Calculated properties

GGA-PBE run on Mo5W3N8 (P3m1, trigonal), (0001) plane strained biaxially by +3%, remaining dimensions unchanged finished: total energy per atom referenced to zero strain = 36.82 meV/atom, average in-plane stress (tensile positive) = 18.82 GPa